First-principles data

r2SCAN-D4/SMD//B3LYP-D4 predicts that the reaction of HF<sub>2</sub>⁻ with the cyclic SiF<sub>2</sub>O(SiH<sub>2</sub>O) cluster in water (strained SiO<sub>2</sub> model, breaking the Si–O bond of SiF<sub>2</sub>-O) (associative pathway, 3 additional explicit waters, etchant concentration 1 mol/L) (remark: this method missed its lab check; no saddle was found, so a constrained structure stands in for it) has a Gibbs energy of the first transition state relative to the separated reactants (Si-O forms, 25 °C) of 25.7 kJ/mol.
PBEsol ΔSCF on r2SCAN+rVV10 geometries predicts that an O atom (bonded to C, and to 2 Mo of the surface; O-C 1.19 Å, O-surface Mo 2.40 to 2.56 Å) of intact adsorbed Mo(CO)6 on Mo(110)-(2×1) with 0.5 ML of O in threefold hollow sites (θ = 0.89 nm⁻²) (remark: not checked against measurements; at best metastable, as a reacted form is lower) has a core-level O 1s binding-energy shift (relative to O bonded to C in gaseous hexacarbonylmolybdenum, after adding the adsorbate-free surface's work function) of -1.90 eV.